rev-vdW-DF2 gives SiH3SiH2SiH2 adsorbed on Si-terminated tetragonal MoSi2(112) precovered with 3.6 (Cp) per nm² (1.65 nm² cell) (remark: this method missed its lab check on clean surfaces; the layer rearranges into a higher form than its reference, and a lower one may exist; the search may have missed a lower arrangement of the layer) a ΔEf [SiH4(g)/H2(g) reference] of -0.07 eV.
DFT-r2SCAN predicts that a Se_O center in monoclinic zirconia (P21/c) (on the O site with 3 Zr neighbours at a mean 2.09 Å, net spin 0 μB at charge +4 and 1 μB at charge +3, in a metastable form at charge +4) (remark: it has rearranged away from the named sites; one charge is never the lowest (negative U); such values missed their lab check) has a photoluminescence linewidth at 0 K for recombination of a conduction-band electron with the defect in charge state +4 of 0.50 eV.
DFT-r2SCAN gives Au substituted at the Nb position in non-crystalline NbN (mean over sites) (remark: a learned potential made the glass) a Bader charge of Au of -0.56 e, a volume enclosed by the zero-flux surfaces around Au of 20.3 Å3, a magnetic moment of Au of 0 Bohr magnetons and a first-neighbour distance of the Au atom of 2.38 Å.
B3LYP-D4/C-PCM predicts that aqueous Sc(OH)2(H2O)-OSc(OH)2(H2O) (before any attack on the bond shown by the dash) has an internuclear distance of the scissile Sc–O bond to the leaving group of 2.069 Å.
PBEsol ΔSCF on r2SCAN+rVV10 geometries gives a surface Zn atom (bonded to 3 O, and to C of the adsorbate; 1.0 Å below the adsorbate-free surface's top heavy atom) beside reacted AlEt3 (split into C4H10Al (on O) and C2H5 (on Zn)) on hydroxylated w-ZnO(0001) with a bridging OH coverage of 5.6 nm⁻² (coverage 0.92 per nm²) (remark: its lab check passed, but had no case like this; the slab has an unscreened polarization field; the slab's own field lowers the top's lines by roughly 0.2 eV against the substrate's; its calibration, in a metal, may not carry over; other products may be lower) a Zn 2p3/2 binding energy (referenced to the vacuum level of the adsorbate-free surface, calibrated to one measured line) of 1023.78 eV.
RPBE predicts that O diffusion in bulk hcp Ti (remark: the same calculation in r2SCAN missed its lab check) has an overall diffusion activation energy (migration plus any defect formation) of 1.93 eV.
PW6B95-D3(BJ)//ωB97X-D3(BJ) gives the reactant complex of the gas-phase insertion SiH(CH3)3 + SiHCl → CH3SiH(CH3)SiHClCH3 (singlet) (remark: not checked against measurements) a H_rel (298 K, separated reactants as zero) of -49.2 kJ mol⁻¹.
DFT-PBEsol predicts that the band of the antisymmetric C-H stretch of CH3 bonded to Si (6 modes per cell) at the reacting site before the step O-SiMe3* + MoO2Cl2 → O-MoO2Cl* + SiMe3Cl (earlier: SiMe3(NMe2) binds at O-H and loses NMe2 as HNMe2) on α-cristobalite SiO2(101) slab bearing 4.9 single silanols (≡Si-OH) per square nanometer of surface (1.6 nm² cell) (remark: not checked against measurements; rough, from few k-points) has an IIR per cell (in-plane, x + y) of 15 km/mol.
RPBE on rescaled r2SCAN geometries gives the defect pair of interstitial hydrogen and off-center carbon substituting for nickel in nickel monosilicide (Pnma) (MnP type structure, 96-site supercell) (remark: not checked against measurements; may include binding to the vacancy beside C; the interaction reaches far, so further shells and periodic images may matter) a maximum binding energy among the configurations examined (attraction positive) of 0.988 eV.
PBEsol ΔSCF on r2SCAN+rVV10 geometries predicts that a Hf atom (bonded to 4 O, and to 3 O of the surface) of intact adsorbed Hf(OEt)4 on amorphous Al2O3 surface at a coverage of 7.2 OH per nm² (coverage 0.45 per nm²) (remark: not checked against measurements; one small patch, and a learned potential made the glass; the surface is metastable, as it has a lower form; a bond of the surface opens; less sure for a transition metal in a compound) has a core-level Hf 4f7/2 binding-energy shift (relative to Hf bonded to 4 O in gaseous Hf(OEt)4) of -0.43 eV.
transition-state theory on rev-vdW-DF2//r2SCAN+rVV10 gives the reaction Si-H* + TaF5 → Si-TaF4* + HF (ligand exchange on a hydrogen-ended surface) on Si(100)-(2×1):H (one H per dimer atom) (1.18 nm² cell) (remark: not checked against measurements) a common logarithm of the rate coefficient in s⁻¹ for reaction from the adsorbed state at T = 300 °C of -0.7 and a common logarithm of the rate coefficient in s⁻¹ for reaction from the adsorbed state at T = 400 °C of 1.3.
PW6B95-D3(BJ)//ωB97X-D3(BJ) gives the vapor-phase conversion of B(CH3)3 and OH into B(CH2)(CH3)2 and H2O by an abstraction mechanism (remark: the same calculation in ωB97M-V missed its lab check on activation energies) a Δ‡H at 298 K (doublet PES, referenced to separated reactants) of -9.6 kJ mol⁻¹.
ωB97X-D3(BJ) predicts that the gas-phase proton-transfer reaction TiCl4 + HBr → TiBrCl3 + HCl has a length of the first reactant's titanium–chlorine bond undergoing reaction of 2.16 Å, a Mayer bond order (MBO) of the reactive Ti–Cl bond in the first reactant of 1.20, a q_Hirshfeld(Ti) in the first reactant of 0.42 e, a length of the hydrogen–bromine bond that reacts in the second reactant of 1.42 Å and a Mayer bond order in reactant 2 of the H–Br bond involved in the reaction of 0.99.
r2SCAN+rVV10//rev-vdW-DF2 predicts that the elementary step Si2H6* → SiH3SiH2* + H* on I-covered Mo(321) with 6.3 preadsorbed I atoms per nm² (1.11 nm² cell) (remark: the same calculation in rev-vdW-DF2 missed its lab check on clean surfaces' barriers; the layer rearranges into a higher form than its reference, and a lower one may exist; the saddle is mainly another motion than the bond's breaking) has an ETS − E(gas-phase reactant) of -1.75 eV.
DFT-HSE06 gives Si_C–O_i in 4H-silicon carbide (P63mc) (4H polytype, charge +1, spin 1/2, on the quasi-cubic site of C, about C1 symmetry, nucleus: C with 4 Si at 1.89 to 1.91 Å, 2.88 Å from the atom with the most spin) (remark: this charge is never the stable one) a ¹³C isotropic hyperfine parameter a_iso of 86.3 MHz, a dipolar ¹³C hyperfine coupling constant T (A∥ = a_iso + 2T) of 14.1 MHz, a Voronoi spin population of the atom of 0.152 electrons, a s contribution to the site's PAW-sphere spin magnetisation of 0.014 electrons and an integrated p spin density inside the atomic PAW sphere of 0.077 electrons.
r2SCAN with a full core hole predicts that an O atom (neighbours Ga at 1.88 Å (which has 4 O), Zn at 1.99 Å (4 O), Zn at 2.08 Å (5 O), Zn at 2.20 Å (4 O); 2.79 Å from the defect) at an O vacancy (charge 0; the missing O was bonded to 2 In and 2 Zn; nearest metals Zn at 1.4 Å, In at 1.8 Å, Zn at 2.3 Å, In at 3.1 Å and Zn at 3.2 Å) in amorphous In-Ga-Zn oxide (In:Ga:Zn = 1:3:2) (1 eV broadening, energy scale calibrated to ZnO's measured peak) (remark: such values missed their lab check; a learned potential made the glass) has a leading-edge position of the O K-edge XAS at σ_abs = 0.25 Mb of 532.14 eV, a spectral centroid Ec of the oxygen K-edge absorption in the range 528 to 548 eV of 538.77 eV, an energy of the 1st of 4 peaks in the oxygen K-edge X-ray absorption spectrum of 533.9 eV, an O K-edge absorption peak energy (2nd of 4 peaks) of 537.8 eV, a hν at O K-edge XAS peak 3 of 4 of 541.6 eV and a 4th peak energy in O K-XANES (of 4 peaks) of 544.9 eV.
RPBE on r2SCAN geometries predicts that Ag impurity in rhodium silicide (Pnma) (rich limits set by the pure elements or spontaneous vacancies, ignoring other compounds) (remark: the same calculation in r2SCAN missed its lab check) has an equilibrium activation energy Q for diffusion via Si vacancies in the Rh-rich limit, measured from its lowest-energy site of 1.58 eV and a Si-rich equilibrium activation enthalpy of diffusion via V_Si, with its most stable site as the zero of energy of 5.79 eV.
DFT-HSE06 gives V_O near the a-Al2O3/bixbyite-In2O3(001) interface (4.0 Å into the amorphous Al2O3 from interface 1, at a site bonded to 3 Al) (remark: one site in one model; shallow levels aren't counted; includes a wider rearrangement of the stack; a lower structure may be missing) a stable charge state across the band gap of bixbyite In2O3 of 2 e.
r2SCAN on HSE06 geometries predicts that Re on Sn's site in rutile SnO2 (P42/mnm) (charge +2, spin 1/2, about D2h symmetry, nucleus: O with 3 Sn at 2.06 to 2.07 Å, 3.61 Å from the atom with the most spin, mean of 4 alike) (remark: in a test radical the isotropic part was over 25% off the all-electron value) has an a_iso(¹⁷O) of -0.97 MHz and an anisotropic part b of the ¹⁷O hyperfine interaction (A∥ = a_iso + 2b) of -0.30 MHz.
spin-polarized r2SCAN+rVV10 on geometries relaxed without spin gives the short-circuited IrO2(100)/Pca2_1-Hf0.5Zr0.5O2(001)/IrO2(100) heterostructure with each electrode terminated by its O plane (8 cation planes thick, ordered alloy, rutile IrO2 strained to fit the film, abrupt single-domain model, polarization counted from cubic fluorite, with 1/2 O added for each outermost cation at its top interface, polarized toward the top interface, reached by spontaneous reversal from the opposite polarity) (remark: the same calculation in HSE06 missed its lab check) an n-type Schottky barrier with polarisation pointing away from the interface of 3.69 eV, an electron barrier height for polarization directed toward the interface of 2.69 eV, a p-type Schottky barrier with polarisation pointing away from the interface of 0.91 eV and a Φp (P pointing toward the interface) of 1.91 eV.
PBE0-D3(BJ) on a saddle from the learned potential OrbMol-v2 gives the gas-phase reaction HfCp2Cl2 + Si(NH2)4 → Hf(NHSi(NH2)3)Cp2Cl + HCl (second reactant: a molecular model of an amino group; surface modeled: silicon nitride) (remark: not checked against measurements; DFT didn't confirm this saddle) a singlet transition-state energy without ZPE relative to the free reactants of 34.0 kJ mol⁻¹.
RPBE//rev-vdW-DF2 gives the reaction NiCl2* + H* → NiCl* + HCl* on Ni-terminated δ-Ni2Si(100) (axes b < a < c) precovered with 11.5 H per nm² (1.05 nm² cell) (remark: an adsorbed state may be short-lived; the layer rearranges into a higher form than its reference, and a lower one may exist; the path's real top is probably higher; only an estimate, as no saddle converged) an activation energy of the reverse reaction from the separately adsorbed products of 0.78 eV.
DFT-PBEsol predicts that polar orthorhombic (Pca21) Hf0.5Zr0.5O2 with Tb on 6.25% of the cation sites and compensating vacancies on 1.56% of the O sites (stress-free, one quasi-random Hf15Zr15Tb2O63 cell) (remark: not checked against measurements) has an average high-frequency dielectric constant ε∞ of 5.26.
r2SCAN+rVV10 on r2SCAN geometries gives cleavage on the (211) plane of LiF (Fm-3m) (cut between atomic planes 0.81 Å apart, with Li and F outermost on both sides) (remark: not checked against measurements; the clean faces are a reconstruction, which may need heat to form) a work of cleavage into two relaxed (1×1) surfaces of 2.35 J/m².
DFT-r2SCAN predicts that a Zn atom (bonded to 5 O; 2.67 Å from the defect) at interstitial H (charge -1; as H on metal; nearest metals In at 1.9 Å, In at 2.0 Å, Zn at 2.7 Å, In at 2.9 Å and In at 3.5 Å) in amorphous ternary oxide containing indium and zinc in a mole ratio of 5 to 1 (remark: such values missed their lab check; a learned potential made the glass; usually not the lowest form at this charge; includes a lasting rearrangement of the glass) has a C_Q(⁶⁷Zn) of -17.4 MHz and an electric field gradient asymmetry parameter of 0.78.
harmonic transition-state theory on RPBE//rev-vdW-DF2 predicts that the CNH2* → CNH* + H* step on the (001) face of Al/Cu-terminated η2-CuAl, indexed with b < c < a has a log10 of the forward rate coefficient in s⁻¹ at 200 °C of 1.0, a log10 of the forward rate coefficient in s⁻¹ at 300 °C of 3.1, a log10 of the forward rate coefficient in s⁻¹ at 400 °C of 4.7 and a log10(k_rev/s⁻¹) at 300 °C, per site at unit coverages of 2.2.
DFT-r2SCAN gives an As vacancy complexed with 2 F near the Al2O3/As-terminated GaAs(001) heterointerface (0.7 Å into the GaAs from interface 1, the upper As-terminated (001) face of GaAs against Al2O3) (remark: one site in one model; one charge is only metastable; includes a wider rearrangement of the stack; the defect moves or rebonds away from this site; the same calculation in HSE06 missed its lab check) a +1/0 trap level above the GaAs valence band edge of 0.89 eV.
DFT-r2SCAN gives MgZnO2 in space group Pmc2₁ with 3.12% Zr substitution on the Mg sublattice, 6.6×10²⁰ cm⁻³ (ordered alloy, periodic array of neutral dopants, at the undoped r2SCAN lattice, no spin-orbit coupling) (remark: the same calculation in HSE06 missed its lab check) a conductivity effective mass along a for the undoped host with rigid bands filled to the same electron concentration of 0.496 m_e, an optical effective mass along b of the undoped host in the rigid-band approximation at the same electron concentration of 0.516 m_e and a m_opt,∥c (undoped host, RBA, matched electron concentration) of 0.505 m_e.
LAK on r2SCAN geometries predicts that an O atom (bonded to 1 In and 2 Ga; 2.83 Å from the defect) at an O vacancy holding two H (charge 0; as two H on metals; the missing O was bonded to 2 Ga; nearest metals Ga at 1.7 Å, Ga at 1.9 Å, Ga at 2.6 Å, In at 3.4 Å and In at 3.5 Å) in amorphous In-Ga oxide (In:Ga = 1:2) (remark: such values missed their lab check; a learned potential made the glass; includes a lasting rearrangement of the glass) has a ¹⁷O C_Q of 4.64 MHz.
DFT-HSE06 gives Al on As's site in zinc-blende AlAs (F-43m) (net spin 2 μB at charge +2 and 3 μB at charge +1) (remark: one charge is never the lowest (negative U); such energies were too low in their lab check) an Eem for electron capture at q = +2 (vertical, if radiative) of 1.18 eV and an E_opt (vertical), hole photoionization to the valence band from charge +2 of 0.91 eV.
DFT-r2SCAN gives an O atom (bonded to 4 Zn; 2.49 Å from the defect) at an O vacancy holding two H (charge 0; as two H on metals; the missing O was bonded to 4 Zn; nearest metals Zn at 1.9 Å, Zn at 1.9 Å, Zn at 2.3 Å, Zn at 2.4 Å and Zn at 3.1 Å) in amorphous ternary oxide containing indium and zinc in a mole ratio of 1 to 5 (remark: such values missed their lab check; a learned potential made the glass) a ¹⁷O C_Q of 2.87 MHz and an electric field gradient asymmetry parameter of 0.71.
RPBE//r2SCAN+rVV10 gives the etch step *Al + *NH2 + HF(g) → *Al-F + NH3(g) (HF turning NH2 into NH3; once the site has reacted with 1 HF) on AlN(10-10) passivated with a single OH on every outermost Al and a single H on every outermost N (0.93 nm² cell) (remark: not checked against measurements; the surface is metastable, as it has a lower form) a reactant adsorption energy (negative if bound) of -0.36 eV, an energy of the separated products relative to the separated reactants of -1.53 eV and an E(separated products) − E(separated reactants) at the best site found of -1.53 eV.